Calculated properties

MACE-MPA-0 (machine-learned potential) gives rhombohedral ZnSiCl6 (R-3, rhombohedral) a G_Hill of 10.28 GPa, a VRH-averaged elastic modulus E of 27.05 GPa, a C11 of 33.65 GPa, a C12 of 11.87 GPa, a C13 of 18.74 GPa and a C33 of 71.37 GPa. PET-OMat-S (machine-learned potential) predicts that Zn3SSeTe (P3m1) (+0.75% biaxial strain in the (0001) plane) has a volume per atom of 24.6 A^3/atom. PW91 gives rhombohedral MgRuP2 (R3m, rhombohedral) (at a pressure of 3 GPa) a DOS within ~0.2 eV of E_F of 0.839 states/eV per atom and a ⟨v_F⟩ of 3.466 10⁵ m/s. DFT (PBE) predicts that tetragonal NiAg2Al3 (P4/mmm, tetragonal) ((001) in-plane biaxial strain of +0.75%) has a DOS within ~0.2 eV of E_F of 0.274 states/eV per atom, an E_strained − E_unstrained of 0.158 meV atom⁻¹ and a ⟨σ_∥⟩ (tension positive) of 0.336 GPa.